r2SCAN on HSE06 geometries run on wurtzite AlN in P63mc, Sc on Al's site next to Si on Al's site, charge 0, spin 1/2, about C1 symmetry, nucleus: Al with 4 N at 1.87 to 1.90 Å, 5.29 Å from the atom with the most spin (remark: the isotropic part lacks core polarization) finished: ²⁷Al isotropic hyperfine coupling constant = 27.9 MHz, ²⁷Al anisotropic hyperfine constant b (A∥ = a + 2b) = 0.91 MHz